ZnO (space group P63mc) with 2.08% Ce occupancy of the Zn sites (8.8×10²⁰ Ce atoms per cm³), periodic array of neutral dopants, at the undoped r2SCAN lattice, site symmetry m by r2SCAN (remark: not checked against measurements; another form is close in energy, and other methods may prefer it; the relaxation didn't fully converge) -> SOC correction to EF − EC in a rigid-band model of the pristine host at equal electron density 0.000 eV